DFT results

Within r²SCAN+rVV10, the (101) surface of AcSBr [Pnma] is found to have a surface energy of 0.70 J/m2.
Within r²SCAN+rVV10, BaSrPdHg (331) [F-43m] is found to have a surface energy of 0.64 J/m2.
Within r2SCAN meta-GGA, the (110) surface of AcZnSi [I41md] is found to have a surface energy of 1.04 J/m2.
The (120) surface of LuAlO3 [Pnma] was studied in r²SCAN+rVV10, where its surface energy equals 2.18 J/m2.
The (210) surface of HfIrPt [Pnma] was studied in r2SCAN meta-GGA, where its surface energy equals 2.07 J/m2.
Ba2RhPt (10-10) [P-3m1] was studied in r2SCAN meta-GGA, where its surface energy equals 0.60 J/m2.
TiNiAs (110) [F-43m] (without spin polarization) was studied in r²SCAN+rVV10, where its surface energy equals 1.44 J/m2.
The (001) surface of Ca2CuNiN2 [P42/mnm] was studied in r2SCAN meta-GGA, where its surface energy equals 1.37 J/m2.
ZrGa2 (111) [P4/nmm] was studied in r2SCAN meta-GGA, where its surface energy equals 1.03 J/m2.
Within r²SCAN+rVV10, MAX-phase Ti2AlN (10-12) is found to have a surface energy of 2.46 J/m2.
Within r2SCAN meta-GGA, Li2PtSn (111) [F-43m] is found to have a surface energy of 0.80 J/m2.
The (21-31) surface of Ba8Pt3P3 [R3] was studied in r2SCAN meta-GGA, where its surface energy equals 0.50 J/m2.
The (113) surface of TaWMo [Fmm2] was studied in r²SCAN+rVV10, where its surface energy equals 3.45 J/m2.
Within r2SCAN meta-GGA, D023-ZrGa3 (001) [I4/mmm] is found to have a surface energy of 1.28 J/m2.
Within DFT (PBE), γ2′-AuCd (001) is found to have a surface energy of 0.59 J/m2.
Within r²SCAN+rVV10, BiCuTe2 (0001) [P63mc] is found to have a surface energy of 0.26 J/m2.
Within r2SCAN meta-GGA, LaPdBi (201) [P4/nmm] (remark: perhaps lowered by a distortion) is found to have a surface energy of 0.50 J/m2.
Within r2SCAN meta-GGA, the (01-12) surface of CuPN2 [R-3m] is found to have a surface energy of 1.08 J/m2.
CsTh2ZrAs4 (0001) [R-3m] was studied in r2SCAN meta-GGA, where its surface energy equals 0.41 J/m2.
Within r2SCAN meta-GGA, the (101) surface of Nd4O4Se3 [Amm2] is found to have a surface energy of 0.77 J/m2.
RaSeS (20-1) [C2/m] was studied in r²SCAN+rVV10 (remark: perhaps lowered by a distortion), where its surface energy equals 0.42 J/m2.
Within r2SCAN meta-GGA, Zr3Cu4Ge4 (011) [Immm] is found to have a surface energy of 1.36 J/m2.
Within r2SCAN meta-GGA, CsBaRh4Ge4 (001) [P4/mmm] is found to have a surface energy of 0.32 J/m2.
Within DFT (PBE), LiLaSn (210) [F-43m] (remark: perhaps lowered by a distortion) is found to have a surface energy of 0.61 J/m2.